Calculated properties

Pd$_7$P$_3$ [R-3] / rev-vdW-DF2 / shortest Pd-Pd distance 2.761 Å / shortest P-Pd distance 2.307 Å